At the BEEF-vdW on rescaled rev-vdW-DF2 geometries level, Ta substituting for one Si atom in the outermost layer of the Si/Ti-terminated C54-TiSi2(131) surface (axes a < b < c) (remark: the same calculation in rev-vdW-DF2 missed its lab check on pure metals) shows a substitution energy E_sub (Ta on the Si site, elemental solid reference states) of 1.78 eV and a segregation energy E_seg with respect to the same type of site at a depth of 4.6 Å (negative if this site is favoured) of 0.21 eV.